Simulation summary

CdHgS₂ in Pna2₁, sulfur-on-cadmium antisite defect
functional: HSE
remark: further charges may be stable
(3+/2+) thermodynamic transition level above the valence band edge: 0.09 eV
(3+/2+) thermodynamic transition level below the conduction band edge: 1.23 eV
(2+/+) thermodynamic transition level above the valence band edge: 0.28 eV
(2+/+) thermodynamic transition level below the conduction band edge: 1.05 eV
(+/0) thermodynamic transition level above the valence band edge: 0.67 eV
(+/0) thermodynamic transition level below the conduction band edge: 0.66 eV

MnNb₂S₆ in C2/m
functional: r2SCAN+rVV10
heat of formation: -1.03 eV per atom

Al₂BaO₁₄P₄ in P1̄, barium vacancy, growth conditions most conducive to defect formation
functional: r2SCAN with HSE06 band edges
midgap formation energy: -1.10 eV

P₁₀Si₇Sr in P1, hydrogen interstitial
functional: r2SCAN with HSE06 band edges
(+/0) thermodynamic transition level above the valence band edge: 1.34 eV
(+/0) thermodynamic transition level below the conduction band edge: 0.02 eV

CdMgTe₂ in Pmc2₁, neutral magnesium vacancy, Mg-rich conditions
functional: r2SCAN+rVV10
change in total magnetization: 0.0 μB

C10H18Cu2N4O10 in P-1, (100) surface, ending in H (out of CuH2C) over H (out of HO2), N (out of NH), H (out of NH), 2 O (out of HO2), CuHC (out of CuH2C) and H, from the bulk band edges
functional: r2SCAN+rVV10
CBM depth below vacuum: 3.48 eV

MgO₄Zn₃ in Pmn2₁, magnesium vacancy, growth conditions most conducive to defect formation
functional: r2SCAN with HSE06 band edges
remark: further charges may be stable
midgap formation energy: 3.70 eV

IGZO in R3m, sulfur-on-oxygen substitution, Wyckoff site 3a, (x, y, z) = (0, 0, 0.36), atomic chemical potentials minimizing the defect formation energy
functional: r2SCAN with HSE06 band edges
remark: further charges may be stable
midgap formation energy: 1.41 eV